{"compound": "Ga2AuRh4Fe", "space_group": "P4/mmm", "method": "HSE06", "remark": "doubtful: it relaxed to a cell whose proportions differ from the given one's by over 8%", "volume [Å³ per atom]": 14}
{"compound": "AlIn2NAs2", "space_group": "P3m1", "method": "r2SCAN+D3(BJ)-ATM", "volume [Å³ per atom]": 22}